| formula | space group | case | functional | result | lab value |
|---|---|---|---|---|---|
| Nb₂CP MAX phase | - | - | r2SCAN | length of lattice vector a 3.304 Å; c lattice constant 11.54 Å | a = 3.28, c = 11.5 Å |
| CaSn₂Bi₂ | R3̄m, #166 | - | r2SCAN | length of lattice vector a 4.540 Å; c lattice constant 27.43 Å; theoretical density 7.075 g cm⁻³; mean NN distance 3.093 Å; shortest interatomic distance 3.044 Å | - |
| Mg₂PtPd | Cmmm, #65 | substitutional Au impurity at the Pt site, x_Au = 25% | r2SCAN | length of lattice vector a 6.054 Å; b 6.953 Å; c lattice constant 2.998 Å; avg. dopant–NN distance (12 neighbors) 2.860 Å; ΔV_atom/V_atom 1.578 % | - |
| Pt₄Cu | C2/m, #12 | substitutional Cd impurity at the Cu site, 1 out of 6 | r2SCAN | length of lattice vector a 8.715 Å; b 3.908 Å; c lattice constant 6.161 Å; avg. dopant–NN distance (12 neighbors) 2.801 Å; ΔV_atom/V_atom 1.544 % | - |